| compound | symmetry | system | method | remark | highest phonon wavenumber at q = 0 (without LO–TO splitting) [cm-1] |
|---|---|---|---|---|---|
| F1 Li1 O3 S1 | C2/m, No. 12 | (001) biaxial strain, ε = +0.75% | HSE06+D3(BJ) | without LO-TO splitting | 1369 |
| BaLaNi2As2 | P-3m1 | - | DFT (PBEsol) | without LO-TO splitting | 242 |
| Al1 As1 Ga1 Sb1 | P3m1, No. 156 | - | DFT-LDA | without LO-TO splitting | 330 |
| Li1 Ni2 P2 | I4/mmm, No. 139 | (001) biaxial strain, ε = +1.5% | DFT (PBEsol) | without LO-TO splitting | 495 |
| Ge1 Hf1 O8 Sn2 | Cmm2, No. 35 | - | DFT (PBEsol) | without LO-TO splitting | 775 |
| 1T-TaSe2 | P-3m1 | +0.8% uniaxial strain along [11-20] | BEEF-vdW | without LO-TO splitting | 256 |
| Al1 Cu1 Ni2 | I4/mmm, No. 139 | (001) biaxial strain, ε = -1% | r2SCAN meta-GGA | without LO-TO splitting | 338 |
| Au9 In1 Sb2 | P-3m1, No. 164 | - | DFT (PBEsol) | without LO-TO splitting | 144 |
| Ag1 Bi1 S2 | P-4m2, No. 115 | at the lattice parameters of AgInS2 | r2SCAN meta-GGA | without LO-TO splitting | 312 |
| S1 Te5 Zn6 | Cm, No. 8 | - | rVV10 | without LO-TO splitting | 256 |
| Mo1 S1 Se3 V1 | P3m1, No. 156 | - | r²SCAN+D3(BJ) | without LO-TO splitting | 435 |
| B20 RuSi | - | - | DFT (PBEsol) | without LO-TO splitting | 445 |